According to r2SCAN, HfTiSbP (space group P-6m2) (P3m1 order with 5% unlike pairs) has an enthalpy of formation of -1.05 eV atom⁻¹. According to WC, BaAl2HfO6 (space group P4/mmm) (remark: doubtful: it includes the strain energy of another functional's geometry) has an enthalpy of formation of -2.93 eV atom⁻¹. According to LDA, Ge3Si5C4 (space group P3m1) (remark: doubtful: it includes the strain energy of another functional's geometry) has an enthalpy of formation of 0.77 eV atom⁻¹. According to PW91, WS3 (space group P6/mmm) (remark: doubtful: it includes the strain energy of another functional's geometry) has an enthalpy of formation of -0.05 eV atom⁻¹. According to AM05, Nb2TiVS8 (space group Cm) (remark: doubtful: it includes the strain energy of another functional's geometry) has an enthalpy of formation of -0.79 eV atom⁻¹. At the PET-OMat-S (machine-learned potential) level, a 2D sheet of NbSnS2Se2 shows an enthalpy of formation of -0.59 eV atom⁻¹. According to BLYP, TaNbP2 (space group Imm2) (remark: doubtful: it includes the strain energy of another functional's geometry) has an enthalpy of formation of -0.79 eV atom⁻¹. According to PBEsol, AlTaO2Se2 (space group Cmmm) has an enthalpy of formation of -1.52 eV atom⁻¹. According to r2SCAN, InAl2GaN3Sb (space group P1) has an enthalpy of formation of -0.42 eV atom⁻¹. According to PBE, Ca2InGe (space group Fmmm) has an enthalpy of formation of -0.51 eV atom⁻¹. According to r2SCAN, Ta2Ga3 (space group P4/m) has an enthalpy of formation of -0.18 eV atom⁻¹. At the PBE level, In4Ga4N3As5 (space group P3m1) shows an enthalpy of formation of 0.02 eV atom⁻¹.